Simulation summary

tetragonal MgAg2SiO4 (I-4, tetragonal), P = 8 GPa by SCAN → CBM effective mass 0.39 m_e
hexagonal NiCo5Rh4 (P-6m2, hexagonal), ε_[11-20] = +2%, uniaxial by PET-OMat-S (machine-learned potential) → mean atomic volume 12 Å3/atom